First-principles data

Compound & Symmetry & System & Functional & Remark & Result & experiment \\
\hline
orthorhombic Li$_4$W$_2$Mn$_3$H$_{18}$ (lithium tungsten manganese hydride) & Imm2 & - & r2SCAN & - & net magnetic moment μ 0.00 μB per atom & - \\
cubic MgTi$_3$O$_6$ (magnesium titanium oxide) & Ia$\bar{3}$ & element: Ti & PBEsol+U+V & - & mean U_LR 5.61 eV; linear-response inter-site V averaged over the ligands 1.11 eV; d-state share of the valence band edge calculated with PBEsol+U+V 73 % & - \\
orthorhombic Sr$_4$BiSbTe & I2$_1$2$_1$2$_1$ & light: sun, lifetime: 1, gap: HSE06, bands: semilocal & a photovoltaic cell's simulation (drift-diffusion, with HSE06's gap and AMSET on r2SCAN's bands) & - & solar cell efficiency 15.3 %; open-circuit voltage under solar illumination 0.81 V; I$_{sc}$ per watt of incident sunlight 241 mA/W; fill factor (FF) under sunlight 78 % & - \\
monoclinic AsS$_2$ & P2$_1$ & - & G0W0 with spin-orbit coupling & - & theoretical bandgap energy 2.36 eV & - \\
MoMn3Al2C2 & P3m1 & double counting: fixed, bands: r2scan, kelvin: 600 & r2SCAN+DMFT at 600 K with a fixed double counting, paramagnetic & - & PM-state E$_{gap}$ (DMFT) 0.0 eV; largest dynamically screened local magnetic moment along a single axis in the paramagnetic phase (DMFT) 1.56 Bohr magnetons; largest equal-time local moment along one axis in DMFT 2.39 Bohr magnetons & - \\
monoclinic Cu$_5$Cr$_2$TiO$_8$ (copper chromium titanium oxide) & C2/m & - & r2SCAN+U & the magnetic order is undecided & net magnetic moment μ 0.31 μB per atom & - \\
WP2Se7 & P1 & - & r2SCAN+rVV10 & - & V/N 25.7 Å³/atom & - \\
monoclinic LiFeGe (lithium iron germanide) & P2$_1$/m & element: Fe & r2SCAN, calibrated & - & ⁵⁷Fe Mössbauer isomer shift δ 0.24 mm/s & - \\
tetragonal germanium disulfide & I4$_1$/a & - & HSE06 & - & theoretical min. direct gap 3.99 eV; ρ$_{calc}$ 1.19 g/cc; signed distance to the hull of all other phases (positive above) 7 meV per atom & GeS2 (orthorhombic, Fdd2): density = 2.94 g/cm³ (287 K) \\
tetragonal NaCaAlIrO$_6$ & P4/n & - & HSE06 & - & theoretical bandgap energy 1.17 eV & - \\
orthorhombic boron monoxide & Pnnm & - & the RPA on formation and cohesion (on r2SCAN's orbitals) & - & random-phase-approximation (RPA) formation energy -2.00 eV per atom; cohesive energy in the random-phase approximation 6.02 eV per atom & - \\
rhombohedral Mn-Fe-Co compound Mn$_2$Fe$_2$Co & R3m & - & r2SCAN & - & formation energy from the elements 0.03 eV per atom & - \\